Calculated properties

Sc3GaP4 (space group Cm)
functional: PBEsol
Hill shear modulus: 7.78 GPa
Young's modulus (Voigt–Reuss–Hill average): 22.50 GPa
VRH Poisson's ratio: 0.446
longitudinal wave velocity of the polycrystalline aggregate: 5.283 km s⁻¹
polycrystalline transverse sound velocity: 1.657 km s⁻¹